TlScOF2 in P4/mmm by DFT (PBEsol) → magnetic moment per atom 0.0 μ_B/atom
CsCu3Te2 in P-3m1 by r²SCAN+rVV10 → magnetic moment per atom 0.0 μ_B/atom
elpasolite Cs2NaScBr6 in Fm-3m by r²SCAN+rVV10 → magnetic moment per atom 0.0 μ_B/atom
NaIBr$_{2}$ in R$\bar{3}$m, #166 by r²SCAN+rVV10 → magnetic moment per atom 0.0 μ_B/atom
TaMoS$_{4}$ in P$\bar{6}$m2, #187 by DFT (r2SCAN) → magnetic moment per atom 0.1 μ_B/atom
Ta3Al5C2 in P-3m1 by DFT (r2SCAN) → magnetic moment per atom 0.0 μ_B/atom
Ca4MgHg5 in P4/mmm by DFT (r2SCAN) → magnetic moment per atom 0.0 μ_B/atom
Ca$_{2}$BN$_{2}$(N$_{3}$) in R$\bar{3}$m, #166 by DFT (r2SCAN) → magnetic moment per atom 0.0 μ_B/atom
K$_{2}$Ta$_{2}$NiAs$_{4}$ in C222, #21 by r²SCAN+rVV10 → magnetic moment per atom 0.0 μ_B/atom
MgBe$_{4}$S$_{5}$ in Cmc2$_{1}$, #36 by DFT (r2SCAN) → magnetic moment per atom 0.0 μ_B/atom
CaInTeI$_{2}$ in P$\bar{3}$m1, #164 by r²SCAN+rVV10 → magnetic moment per atom 0.0 μ_B/atom
HgTaVO$_{6}$ in Cm, #8 by r²SCAN+D4 → magnetic moment per atom 0.0 μ_B/atom